Calculated properties

monoclinic Tl2NiTiO6 in P21/c, double counting: following, bands: r2scan, kelvin: 600, wavelength: 633
functional: r2SCAN+DMFT at 600 K with no U on the anions
DMFT reflectance at 633 nm: 26 %
α_DMFT(λ = 633 nm): 10.1 per μm
E(α = 5 μm⁻¹) in DMFT (insulator): 1.6 eV
solar absorptance αs of the 200 nm insulating film (DMFT): 68 %

monoclinic TlBiNiMnO6 in Pc, double counting: following, bands: r2scan, kelvin: 600, wavelength: 633
functional: r2SCAN+DMFT at 600 K with no U on the anions
DMFT reflectance at 633 nm: 29 %
α_DMFT(λ = 633 nm): 11.6 per μm
E(α = 5 μm⁻¹) in DMFT (insulator): 1.5 eV
solar absorptance αs of the 200 nm insulating film (DMFT): 64 %

tetragonal MnCrVO6 in P42nm, double counting: following, bands: r2scan, kelvin: 600, wavelength: 633
functional: r2SCAN+DMFT at 600 K with no U on the anions
DMFT reflectance at 633 nm: 30 %
α_DMFT(λ = 633 nm): 18.2 per μm
E(α = 5 μm⁻¹) in DMFT (insulator): 1.3 eV
solar absorptance αs of the 200 nm insulating film (DMFT): 72 %